Calculated properties

compound; symmetry; system; experiment; functional; remark; electron band mass [m_0]
wurtzite ZnO; -; -; electron mass 0.28 m_e (hexagonal (C6v), single crystal); SCAN+rVV10; -; 0.18
LaAsO4; I41/a; -; -; PBEsol; -; 0.61
C3H12GaN; R3m; at 8 GPa; -; LDA; doubtful; 1.48
C2H10N2OTe3W; P2_1/c; -; -; LDA; -; 1.73